Calculated properties

PET-MAD-S 1.6 (machine-learned potential) gives ordered Mg0.5Zn0.5O (P3m1, No. 156) a volume of 12 Å³ per atom.